Simulation summary

indium on the hafnium site near the interface of a-HfO₂ on a-InGaZnO₄, 5.7 Å from interface 1 in a-HfO₂, coordinated by 7 O | r2SCAN (remark: one site in one model; shallow levels aren't counted) | q for E_VBM ≤ EF ≤ E_CBM in a-InGaZnO₄ -1 e